First-principles data

Experimentally, SnO2 (rutile, P42/mnm) has a bulk modulus of 212.3 GPa.
Q: What does DFT (PBE) give for fluorite-type SnO2 (Fm-3m)?
A: The bulk modulus B0 is 169 GPa.

Task: estimate the MACE-MPA-0 (machine-learned potential) result for Al2 Ir1 (#123).
Answer: bulk modulus B0 162 GPa

Q: What does MACE-MPA-0 (machine-learned potential) give for B6 Ga1 P7 (#160)?
A: The bulk modulus B0 is 131 GPa.

Q: What does vdW-DF-cx give for Cu1 Ni1 Zn2 (#47)?
A: The bulk modulus B0 is 151 GPa.